orthorhombic BeHgS2 (Pna21) by DFT-r2SCAN (remark: signs depend on the cell's orientation) → piezoelectric matrix element e15 (stress-charge form) 0.22 C/m2, piezoelectric matrix element e24 (stress-charge form) 0.25 C/m2, piezoelectric matrix element e31 (stress-charge form) 0.20 C/m2, piezoelectric matrix element e32 (stress-charge form) 0.26 C/m2, piezoelectric matrix element e33 (stress-charge form) -0.30 C/m2
monoclinic CrBa2O5 (C2/m) by DFT-r2SCAN → hole Fröhlich coupling constant 7.56, average energy of the polar longitudinal-optic modes 33 meV
NaAlSi (P4/nmm) by DFT-r2SCAN → high-energy cut-off of the phonon spectrum 52 meV
orthorhombic CaCl2 (Pnnm), electrons in the conduction band by HSE06 with spin–orbit coupling → maximum power factor divided by relaxation time at 300 K with a Seebeck coefficient magnitude of at least 100 μV/K 5.6 ×10¹⁰ W/(m K² s)
orthorhombic AlBiO3 (Pcca) by DFT-r2SCAN → conduction-band Fröhlich electron–phonon coupling constant 2.14, stabilisation energy of the electron polaron 102 meV, electron polaron effective mass 0.59 m_e, hole Fröhlich coupling constant 3.79, stabilisation energy of the hole polaron 186 meV, polaron mass for holes 2.9 m_e
triclinic AlSrSi5O2N7 (P1) by DFT-r2SCAN (remark: signs depend on the cell's orientation) → piezoelectric matrix element e21 (stress-charge form) -1.05 C/m2, piezoelectric matrix element e22 (stress-charge form) 1.05 C/m2, piezoelectric matrix element e23 (stress-charge form) -0.24 C/m2, piezoelectric matrix element e24 (stress-charge form) 1.53 C/m2, piezoelectric matrix element e25 (stress-charge form) -0.12 C/m2, piezoelectric matrix element e26 (stress-charge form) 0.47 C/m2
K2GdF5 (Pnma) by DFT-r2SCAN → r.m.s. amplitude of vibration of potassium parallel to the a axis at 298 K 0.121 angstrom, rms displacement of K along the b axis at 298 K 0.126 angstrom, r.m.s. amplitude of thermal vibration of K along the c-axis at T = 298 K 0.131 angstrom, r.m.s. amplitude of vibration of gadolinium parallel to the a axis at 298 K 0.101 angstrom, rms displacement of Gd along the b axis at 298 K 0.078 angstrom, r.m.s. amplitude of thermal vibration of Gd along the c-axis at T = 298 K 0.095 angstrom
Ca6GeO8 (Fm-3m), at 600 K by DFT-r2SCAN → Λ_median of heat-carrying phonons 22 nm, median group velocity vg of the heat carriers 4.3 km s⁻¹, median relaxation time τ of the heat carriers 4.7 ps
triclinic CaCr2P2O8 (P-1) by r2SCAN+U (remark: without LO-TO splitting) → highest phonon wavenumber at q = 0 (without LO–TO splitting) 1185 1/cm
SiH (P-3m1) by r2SCAN+rVV10 → maximum phonon wavenumber 2205 1/cm, average phonon frequency 718 1/cm, Debye temperature from the mean phonon frequency 1377 K, width of the widest forbidden frequency range between phonon bands 1391 1/cm, zero-point vibrational energy (ZPVE) 133.5 meV per atom, heat capacity per unit mass at constant volume and 298 K 0.987 kJ/(kg K)
orthorhombic Sn4CaTe5 (Immm), electrons in the conduction band by r2SCAN with spin–orbit coupling (remark: The undoped crystal's own electrons and holes change the coefficient by 10 μV/K or more up to 10¹⁸ per cm³ at 600 K and up to 10¹⁹ at 900 K, and the second set's often at heavier doping and lower temperature too. Those values, of which some even have their sign reversed, hang on the gap, and on giving electrons and holes the same relaxation time. r2SCAN usually makes a gap too narrow. HSE06 gives these bands a gap of 0.40 eV) → maximum S²σ/τ at 300 K 14 ×10¹⁰ W/(m K² s), maximum S²σ/τ at 600 K 54 ×10¹⁰ W/(m K² s), maximum S²σ/τ at 900 K 110 ×10¹⁰ W/(m K² s)
orthorhombic SnLaBa2S5 (Cmc21) by r2SCAN with spin–orbit coupling (remark: The undoped crystal's own electrons and holes change the coefficient by 10 μV/K or more up to 10²¹ per cm³ at 300 K, up to 10²¹ at 600 K and up to 10²¹ at 900 K, and the second set's often at heavier doping and lower temperature too. Those values, of which some even have their sign reversed, hang on the overlap, and on giving electrons and holes the same relaxation time. r2SCAN can close a real gap. HSE06 gives these bands no gap) → intrinsic a-axis thermopower at 300 K 2 μV/K, intrinsic a-axis thermopower at 600 K 4 μV/K, intrinsic a-axis thermopower at 900 K 5 μV/K, intrinsic b-axis thermopower at 300 K 4 μV/K, intrinsic b-axis thermopower at 600 K 11 μV/K, intrinsic b-axis thermopower at 900 K -10 μV/K
monoclinic Li2SeO4·H2O (P21) by DFT-r2SCAN → refractive index for light polarized at θ = 56° from z and φ = 0° from x 1.513, refractive index for light polarized at θ = 34° from z and φ = 180° from x 1.531, refractive index nb (E ∥ b) 1.550
tetragonal MnRbP (P4/nmm), at 300 K by r2SCAN+rVV10 → cubic anharmonic force as a percentage of the harmonic force at classical thermal displacements 21, % of heat-carrying phonon scattering from 4ph processes 9, percentage contribution of tunneling to thermal conductivity 1
orthorhombic Rh2S3 (Pbcn), S 2p3/2 core level by DFT-HSE06 → binding energy below the valence band edge 161.39 eV
rhombohedral PtPdF6 (R-3) by r2SCAN and HSE06 → band center of the strongest IR absorption 552 1/cm, intensity of the strongest infrared line 1050 km/mol, total infrared absorption intensity 1916 km/mol, maximum polar LO phonon wavenumber 633 1/cm